Computed values

At the WC level, F_O (site 3 of 6) in trigonal La3YO6 (P3m1, trigonal) (on 1 of 18 sublattice sites) (remark: doubtful: it includes the strain energy of another functional's geometry) shows a substitution energy of 0.85 eV.
According to DFT (PBE), Ge_Sn in trigonal SnSi4C5 (P3m1, trigonal) (on 1 of 4 sublattice sites) (remark: doubtful: it includes the strain energy of another functional's geometry) has a substitution energy of -1.71 eV.
According to PBE+D3(BJ), P_S (site 1 of 5) in trigonal Sn3S5Se (P3m1, trigonal) (on 1 of 20 sublattice sites) has a substitution energy of 2.17 eV.
At the DFT (PBE) level, Cl_S (site 1 of 3) in trigonal Hf2ZrS6 (P-3m1, trigonal) (on 1 of 24 sublattice sites) (remark: doubtful: it includes the strain energy of another functional's geometry) shows a substitution energy of -0.32 eV.
According to DFT (PBEsol), Zn_Ga in hexagonal Ti2Ga (P6_3/mmc, hexagonal) (on 1 of 12 sublattice sites) (remark: doubtful: it includes the strain energy of another functional's geometry) has a substitution energy of 1.00 eV.
According to DFT (PBE), Ta_Hf (4-fold site) in orthorhombic Hf3TiO8 (Fmm2, orthorhombic) (on 1 of 6 sublattice sites) (remark: doubtful: it includes the strain energy of another functional's geometry) has a substitution energy of 2.66 eV.
At the SevenNet-0+D3(BJ) (machine-learned potential) level, P substituting for S (next to 3 Mo) in SnMoS4 (P-6m2) (1 in 16) shows a substitution energy of 1.11 eV.
At the MACE-MPA-0 (machine-learned potential) level, C_N (site 2 of 4) in orthorhombic TaNbN2 (Pmm2, orthorhombic) (on 1 of 12 sublattice sites) shows a substitution energy of 2.00 eV.